With LDA, we obtain for Cd4HgSe5 (I-4m2, no. 119) (biaxially strained by +3% in the (100) plane) a volume of 28.8 Å3/atom.
With MACE-MPA-0 (machine-learned potential), we obtain for Ti3V2Ge3 (P6_3/mcm, no. 193) a volume of 15.2 Å3/atom.
With optB88-vdW, we obtain for Rb5Cl3Br2 (Immm, no. 71) (biaxially strained by -0.5% in the (001) plane) a volume of 37.1 Å3/atom.
Calculations on InBN2 (Cm, no. 8) with r2SCAN yield a volume of 11.4 Å3/atom.